Within revPBE, InSc3N4 (I4/mmm) is found to have a computed band gap of 0.63 eV.

VSnS4 (Imma) was studied in HSE06, where its computed band gap equals 0.00 eV.

Within r2SCAN+rVV10, ZnSnN2 (zinc tin nitride) (Pm) is found to have a computed band gap of 0.00 eV.

Within PBE+D3(BJ), Ti2Cl3I3 (Amm2) (uniaxial ε_[100] = +1%, ε_⊥ = 0) is found to have a computed band gap of 0.00 eV.

Within MS2, RuSi2 (Fm-3m) (lattice parameters set to NiSi2 values) is found to have a computed band gap of 0.00 eV.

TaNbP2 (Pc) ((001) in-plane biaxial strain of +0.75%) was studied in PBE, where its computed band gap equals 0.00 eV.

Within r2SCANh, GeScSbSe4 (I-4m2) is found to have a computed band gap of 0.38 eV.

MgZnSn2O6 (R3) (under 8 GPa) was studied in HSE06@PBE, where its computed band gap equals 4.03 eV.

Within PBE, BaCaTi2O6 (P4mm) (-1% uniaxial deformation along [110]) is found to have a computed band gap of 1.59 eV.

Within GW (G0W0 from PBE), ScInAlN3 (P3m1) (-4.5% uniaxial deformation along [1-100]) is found to have a computed band gap of 2.63 eV.

Within PBEsol, MgSe (R-3m) (on the lattice of MnSe) is found to have a computed band gap of 1.87 eV. Experiment gives unstrained MgSe (zinc blende, F-43m) a band gap of 4.05 eV (300 K).

Sn2GeSeTe2 (P-3m1) was studied in HSE03, where its computed band gap equals 0.20 eV.

Within rSCAN, YTaCu2Si4 (P4mm) (+2.4% biaxial strain in the (110) plane) is found to have a computed band gap of 0.00 eV.

Within HSE06@PBE, GeSi7 (C2/m) is found to have a computed band gap of 1.12 eV.

Within PBE, Fe2AsBr (P-6m2) (at 5 GPa) is found to have a computed band gap of 0.00 eV.

Within HSE06@PBE, monoclinic tungsten trioxide (P21/c) is found to have a computed band gap of 2.95 eV. Measurements on it find a band gap of 2.6 eV (n-type).